Simulation summary

1. hydroxylated α-Al2O3(0001), with 15.3 bridging OH per nm², band of the O-H stretch of hydrogen-bonded OH bonded to two Al (the 3rd highest in wavenumber of 3 such; one mode per cell) at the reacting site after the step O-H* + MoF6 → O-MoF5* + HF, 1.4 nm² cell: DFT (PBEsol) (remark: the product may have lower forms) bond length averaged over the stretching bonds 0.983 Å